- orthorhombic CaSn2S5 (#59), neutral missing S atom (v_S) (4-fold site), 32-atom supercell: GW (G₀W₀@r²SCAN) calculated maximum gap around the Fermi energy 2.348 eV, calculated energy gap between occupied and unoccupied states 2.348 eV